DFT results

the gas-phase reaction Pt(acac)2 → Pt(acac) + acac (acac: acetylacetonato) was studied in a collision-limit estimate on CCSD(T)//PBE0-D3(BJ) (remark: not checked against measurements), where its upper limit of log10 k∞ (k∞ in s⁻¹) at 200 °C equals -29.3, its upper limit of log10 k∞ (k∞ in s⁻¹) at 300 °C equals -20.3 and its upper limit of log10 k∞ (k∞ in s⁻¹) at 400 °C equals -13.9. Al(NMe2)3 adsorbed on bare anatase TiO2(101) (molecular adsorbate, areal density 0.86 nm⁻²) was studied in RPBE-D3//r2SCAN+rVV10 (remark: not checked against measurements; the gap nearly closes, so it's sensitive to the cell and method; counts from the monomer, though the vapour can be largely dimers; at best metastable, as a reacted form is lower in r2SCAN+rVV10), where its adsorption energy, defined as E(adsorbate/surface) − E(surface) − E(free adsorbate) equals -2.62 eV. Within DD-RSH-CAM, argon at an interstitial site (Ar_i) in wurtzite aluminum nitride in P63mc (remark: the carriers may be the host's own; a lower state may be missing; not converged with the cell's size; this method missed its lab check on levels) is found to have a photoluminescence linewidth at 300 K for recombination of a conduction-band electron with the defect in charge state +1 of 0.81 eV. a single gas-phase pair of neutral Li and Ag atoms (collision: head-on, energy: CM frame, electronic state: lowest found) was studied in scalar-relativistic Hartree-Fock (remark: not checked against measurements), where its distance of closest approach r_0 at E = 1000 eV equals 0.3258 Å and its distance of closest approach r_0 at E = 3000 eV equals 0.1928 Å. Within r2SCAN-D4//ωB97X-D3(BJ), the CH3OH···Si(OSiH3)3(OCH2CH3) product complex formed from CH3CH2OH and Si(OCH3)(OSiH3)3 in the gas phase (singlet; second reactant: a molecular model of a methoxy group; surface modeled: silica) (remark: not checked against measurements) is found to have a H − H(separated reactants) at 298 K of -32.0 kJ mol⁻¹. Within PW6B95-D3(BJ)//ωB97X-D3(BJ), Zn(CH3)2 + SiF2 → Zn(SiF2CH3)(CH3) (insertion, gas phase) is found to have an enthalpy change from reactants to products at 298 K of -166.1 kJ mol⁻¹. Within HSE06, one H atom captured by and sitting in an O vacancy of amorphous In2O3 (remark: a learned potential made the glass; not checked against measurements; only 7 of 21 sites gave a value; leaves out levels buried in the valence band; some of its traps are shallow in r2SCAN, and may ionise in a larger cell) is found to have a site-to-site spread (SD) of the occupied defect Kohn-Sham eigenvalue, charge state -1 of 0.33 eV. Within r2SCAN + a Boltzmann size-effect model, Al2NiSc in Cmcm ((010) top surface, current along [100], single crystal with fully diffuse surfaces) (remark: not checked against measurements; its bulk resistivity comes from a calculation that missed its lab check) is found to have a ρ(295 K) of a square wire, w = h = 5 nm of 26.7 μΩ-cm, a ρ(295 K) of a square wire, w = h = 10 nm of 18.9 μΩ-cm and a ρ(295 K) of a square wire, w = h = 20 nm of 14.9 μΩ-cm. Within r2SCAN, Cl at the Al position in Al3Sc in Pm-3m is found to have a defect relaxation volume (216-site supercell) of 9.0 Å^3, a shortest defect–Al distance of 2.82 Å, a displacement of the Cl defect atom from its site center of 0.36 Å and a net atomic charge of the Cl defect atom from Bader analysis of -0.99 e. a single Cu adatom on Mo(100) was studied in PBEsol, where its energy change for site exchange with a surface atom equals 0.093 eV. the elementary step SiH2Cl* → SiHCl* + H* on the Si-terminated (210) surface of HfSi (cell with b < c < a) was studied in r2SCAN+rVV10//rev-vdW-DF2 (remark: the same calculation in rev-vdW-DF2 missed its lab check), where its intrinsic activation energy of the surface step, from the adsorbed reactant equals 0.30 eV. solid C3H9Cl3N2Si (SMILES CN(C)N(C)[Si](Cl)(Cl)Cl) (molecular crystal, space group P21/c, 4 formula units per primitive cell) was studied in rev-vdW-DF2 (remark: this method missed its lab check on differences between like compounds; melting and decomposition are ignored; this functional's sublimation energies depend on the pseudopotentials), where its log₁₀[p_vap(-25 °C)/Pa] equals -1.0, its log₁₀[p_vap(25 °C)/Pa] equals 1.7, its log₁₀[p_vap(75 °C)/Pa] equals 3.6 and its sublimation temperature at 1 Torr vapor pressure equals 307 K.